DFT results

We ran PBEsol on monoclinic GeSi2N4 in P21/m, No. 11 (at 15 gigapascals) and found that its hole mass (harmonic mean over directions) is 1.091 m_e.
When monoclinic NaAgLi2H8N4 in C2, No. 5 is calculated with vdW-DF2, the hole mass (harmonic mean over directions) is 1.775 m_e.
We ran GLLB-SC on trigonal CaCd2P2 in P-3m1, No. 164 ((0001) in-plane biaxial strain of -1%) and found that its hole mass (harmonic mean over directions) is 0.242 m_e.
We ran LDA on tetragonal CaS2 in I4/mmm, No. 139 and found that its hole mass (harmonic mean over directions) is 0.720 m_e.
We ran PBEsol on trigonal AlBN2 in P3m1, No. 156 and found that its hole mass (harmonic mean over directions) is 0.834 m_e.
When beta-GaAlO3 in C2/m, No. 12 (uniaxial strain ε = -1.5% along [010]) is calculated with PBE, the hole mass (harmonic mean over directions) is 3.972 m_e, the energy relative to the unstrained cell is 2.234 meV/atom and the uniaxial stress, positive in tension is -4.465 GPa.
When rhombohedral SnCdSSe in R3m, No. 160 is calculated with PBE, the hole mass (harmonic mean over directions) is 0.481 m_e.
When CdZnCl4 in C2/m is calculated with BLYP+D3 (remark: doubtful), the hole mass (harmonic mean over directions) is 1.458 m_e.
When rhombohedral AsI3 in R-3, No. 148 (at 0.5 gigapascals) is calculated with rev-vdW-DF2, the hole mass (harmonic mean over directions) is 0.856 m_e.
We ran PBEsol on tetragonal K2PtBr4 in P4/mmm, No. 123 (remark: doubtful) and found that its hole mass (harmonic mean over directions) is 3.349 m_e.
When trigonal HfSn3S2Se6 in P3m1, No. 156 ((0001) in-plane biaxial strain of -0.8%) is calculated with PBE+D3(BJ) (remark: doubtful), the hole mass (harmonic mean over directions) is 0.517 m_e.
We ran r2SCAN on monoclinic ordered Ga0.875Al0.125As in Cm, No. 8 and found that its hole mass (harmonic mean over directions) is 0.107 m_e.